Simulation summary

Hf3SbAs2 (#194), (10-12) surface plane / r2SCAN / work function 3.54 eV
CaHgGe (#62), (1 0 0) surface plane / r²SCAN+rVV10 / work function 2.36 eV
MgOs2O6 (P321), (10-10) surface / r2SCAN / work function 5.47 eV
V2MnCo3 (P-3m1), (10-13) surface / r²SCAN+rVV10 / work function 4.46 eV
ZrMoN2 (#194), (10-11) surface plane / r2SCAN / work function 2.97 eV
Pd15P2 (#148), (20-25) surface plane / r2SCAN / work function 5.01 eV
L21 Co2FeAl, (2 1 0) surface plane / r2SCAN / work function 4.31 eV
MoAgAsS (P3m1), (11-20) surface / r²SCAN+rVV10 / work function 4.69 eV
L10 NiPd, (1 1 0) surface plane / r2SCAN / work function 4.85 eV
NaCdInSb2 (P2/m), (001) surface / r²SCAN+rVV10 / work function 2.86 eV
CeMnFeB6 (#55), (2 3 1) surface plane / r2SCAN / work function 3.77 eV
MnNi2 (#139), (1 1 0) surface plane / r2SCAN / work function 4.52 eV
Fe4NiPt2 (#139), (1 0 3) surface plane / r2SCAN / work function 4.52 eV
Zr5Pb3O (#193), (10-12) surface plane / r2SCAN / work function 3.93 eV
Y2BiSe (#194), (10-10) surface plane / r2SCAN / work function 3.69 eV
CaPd4Si2 (#136), (1 1 0) surface plane / r2SCAN / work function 4.69 eV
Mn3Pb (#63), (1 1 0) surface plane / r2SCAN / work function 4.09 eV
V8MoGe (#10), (1 0 0) surface plane / r2SCAN / work function 3.82 eV
V2Mn3Ga (P-3m1), (0001) surface / r2SCAN / work function 4.54 eV
HfMnSiH (P4/nmm), (101) surface / r2SCAN / work function 4.41 eV
BaAcTiS4 (P4/nmm), (001) surface / r2SCAN / work function 2.87 eV
Mn2NbSi (#225), (1 1 0) surface plane / r²SCAN+rVV10 / work function 4.72 eV
LaCoC (P42/mmc), (001) surface, no spin / PBEsol / work function 1.85 eV
VRh2 (#71), (1 0 1) surface plane / r2SCAN / work function 4.78 eV
inverse Heusler Fe2CoGe, (2 1 0) surface plane / r2SCAN / work function 4.34 eV
Fe3CoAl4 (#65), (3 1 0) surface plane / r2SCAN / work function 4.46 eV
VRhGe (#62), (2 1 0) surface plane / r2SCAN / work function 4.51 eV
MgAu (P42/mmc), (111) surface / r2SCAN / work function 3.95 eV
Y3AlH4 (#123), (1 0 1) surface plane / r2SCAN / work function 3.29 eV
LaTh3Co8 (#115), (1 1 2) surface plane / r2SCAN / work function 3.50 eV
YNi2 (P63/mmc), (10-12) surface, no spin / r2SCAN / work function 2.99 eV
Th2Se3 (#62), (1 0 1) surface plane / r2SCAN / work function 3.86 eV